Computed values

| formula | symmetry | system | functional | remark | result |
|---|---|---|---|---|---|
| Ca2 H1 N1 | P-3m1 | under uniaxial strain of -3% in the [0001] direction | GGA-PBEsol | - | ΔE vs. the undeformed cell 5.308 meV/atom; longitudinal stress in uniaxial tension (+) or compression (−) -3.450 GPa |
| Al2 O6 Sr1 Zr1 | R32 | in the BaAl2ZrO6 lattice | LAK | - | calculated bandgap 3.9 eV |
| W2S3Se | P-6m2 | P-6m2 order with 15% unlike pairs | r²SCAN+D3(BJ) | - | theoretical density 8.088 g/cm³; mean distance to the closest neighbouring atom 2.437 Å; lattice constant a 3.199 Å; lattice constant c 25.15 Å |
| Zn2SnGeO6 | R3 | +2.25% biaxial strain in the (0001) plane | r²SCAN | - | atomic volume 11 A^3/atom |
| Pb5 S1 Se4 | Immm | under uniaxial strain of +3.6% in the [001] direction | r²SCAN | - | maximum first-shell bond length around sulfur 3.065 Å; average transverse strain -1.102 % |
| Ga4 S3 Se5 Tl4 | P3m1 | under biaxial strain of +1% in the (0001) plane | LDA | - | atomic volume 25 A^3/atom |
| Cu5 S3 Se2 | R3m | - | MACE-MPA-0 (machine-learned potential) | - | GH 19.02 GPa; Young's modulus E in the Hill approximation 52.35 GPa; C11 94.47 GPa; C12 61.09 GPa; C13 50.95 GPa; C33 119.6 GPa |
| Cu2 S1 Se3 Tl2 | C2 | - | r²SCAN | doubtful: it includes the strain energy of another functional's geometry | formation energy -0.3 eV per atom |
| Cl2 F2 Ti1 | Cmmm | under biaxial strain of -1% in the (010) plane | r²SCAN+D3(BJ) | - | lattice constant a 3.846 Å; b-axis lattice constant 14.93 Å; lattice constant c 3.843 Å; theoretical density 2.360 g/cm³; mean distance to the closest neighbouring atom 2.045 Å; min. Ti–1NN distance 1.921 Å |
| Cu1 O2 Sn1 | P4/nmm | - | rev-vdW-DF2 | - | lattice constant a 3.825 Å; lattice constant c 8.050 Å; theoretical density 6.043 g/cm³; mean distance to the closest neighbouring atom 2.024 Å |
| Al4 Ni1 Pt3 | R3 | under biaxial strain of -2.4% in the (0001) plane | MACE-MPA-0 (machine-learned potential) | - | ΔE vs. the undeformed cell 16.74 meV/atom; average in-plane normal stress (+ tensile, − compressive) -8.088 GPa |
| As2 Mo1 O8 Si1 | Pm | - | rev-vdW-DF2 | - | mean distance d_avg of the 4 nearest atoms from the Mo site 1.777 Å |